Simulation summary

DD-PBE0 on HSE06 geometries run on GaN (gallium mononitride), Na at the Ga position, charge -1, spin 1/2, about Cs symmetry, nucleus: Ga with 4 N at 1.94 to 1.96 Å, 3.44 Å from the atom with the most spin, mean of 2 alike finished: ⁶⁹Ga quadrupolar coupling constant CQ = 4.10 MHz, net spin within the atom's Voronoi cell = -0.001 electrons